formula & symmetry & case & method & remark & result \\
\hline
CoNiSi4 & R-3m & Ga substituting for Co, 1 in 4 & DFT (PBEsol) & - & near-Fermi-level density of states (DOS, window half-width ≈ 0.4 eV) 0.275 states/eV per atom \\
Hf$_{3}$CN$_{2}$ & No. 139 & neutral N-on-C antisite defect, 30-atom supercell & r²SCAN+D3(BJ) & - & near-Fermi-level density of states (DOS, window half-width ≈ 0.4 eV) 0.227 states/eV per atom \\
Ga$_{3}$Sn & No. 8 & Cd substitutional on Ga (site 1 of 3), 1/24 substitution & DFT (r2SCAN) & - & near-Fermi-level density of states (DOS, window half-width ≈ 0.4 eV) 0.259 states/eV per atom \\
CaCdBiF & P4/nmm & - & r²SCAN+D4+SOC & - & near-Fermi-level density of states (DOS, window half-width ≈ 0.4 eV) 0.041 states/eV per atom \\
TiHfCN & No. 160 & - & PW91 & - & near-Fermi-level density of states (DOS, window half-width ≈ 0.4 eV) 0.292 states/eV per atom \\
Heusler FeCo$_{2}$Ge & No. 225 & - & DFT (PBEsol) & doubtful & near-Fermi-level density of states (DOS, window half-width ≈ 0.4 eV) 0.742 states/eV per atom; near-E$_{F}$ spin polarization -44.92 % \\
TiNb$_{2}$TaO$_{8}$ & No. 6 & - & DFT (PBEsol) & - & near-Fermi-level density of states (DOS, window half-width ≈ 0.4 eV) 0.502 states/eV per atom \\
TiWAl$_{6}$ & No. 123 & Fe substitutional on W, 1/4 substitution & DFT (PBEsol) & - & near-Fermi-level density of states (DOS, window half-width ≈ 0.4 eV) 0.329 states/eV per atom; near-E$_{F}$ spin polarization -13.45 %; cell spin magnetic moment 2.101 Bohr magnetons; maximum site-projected spin moment 1.803 Bohr magnetons \\